According to SevenNet-l3i5 (machine-learned potential), ZrPd8 [I4/mmm] has a bulk modulus of 173 GPa.
At the BEEF-vdW level, Ni3Zn [I4/mmm, No. 139] (remark: doubtful: it includes the strain energy of another functional's geometry) shows an energy of formation of -0.10 eV/atom.